Task: estimate the DFT (r2SCAN) result for orthorhombic Hf6FeCo in Amm2, #38.
Answer: modulus of elasticity in shear 42.8 GPa, Young modulus 115 GPa, transverse contraction ratio 0.34, ρ 12.8 g/cm^3, bulk modulus 116 GPa and universal elastic anisotropy index 0.91